Simulation summary

r2SCAN meta-GGA gives K<sub>3</sub>Ag<sub>3</sub>F<sub>13</sub> (P-1) a volume of 16.4 Å³ per atom.

r2SCAN meta-GGA gives ZrBe<sub>2</sub>Si<sub>2</sub> (P4/mmm) (no spin) a calculated band gap of 0.00 eV.

r²SCANh gives NaY3SiS7 (P63) a calculated least direct gap of 3.36 eV, a density of 3.67 g/cm³ and an energy above competing phases of 61 meV/atom. Experiment gives it a density of 3.821 g/cm³ (hexagonal, single crystal, calculated from cell, X-ray).

r2SCAN meta-GGA gives CsLiF<sub>2</sub> (Pnma) a density of 4.13 g/cm³, an energy above competing phases of 36 meV/atom and a cohesive energy of 3.99 eV/atom.